DFT results

1. intermediate in the aqueous cleavage of the Si-O bond of Si(OH)3-OH by water (helped by acetic acid), 3 further explicit waters, etchant at 1 mol/L, associative path; at this point: adduct: B3LYP-D4/C-PCM Si-O bond distance (bond to the leaving group) 1.963 Å
2. second transition state in the aqueous cleavage of the Si-O bond of Si(OSiH3)3-OSiH3 (a cluster model of SiO2) by HF with HCl, 3 further explicit waters, etchant at 1 mol/L, its parts already together, associative path; at this point: H transfer: B3LYP-D4/C-PCM Si-O bond distance (bond to the leaving group) 1.817 Å, abs(ν_imag) 507 1/cm